When ordered Sc₀.₇₅Ga₀.₂₅N (R3̄m) (+2.25% uniaxial strain along [11-20]) is calculated with PET-OMat-S+D3(BJ) (machine-learned potential), the strain-induced change in total energy is 5.158 meV/atom and the σ_uniaxial (tensile > 0) is 6.707 GPa.
We ran PET-OMAD-S (machine-learned potential) on ordered Hf₀.₅Zr₀.₂₅Ti₀.₂₅O₂ (Pmm2) (+3% uniaxial strain along [100], other dimensions held) and found that its strain-induced change in total energy is 11.44 meV/atom and its σ_uniaxial (tensile > 0) is 8.990 GPa.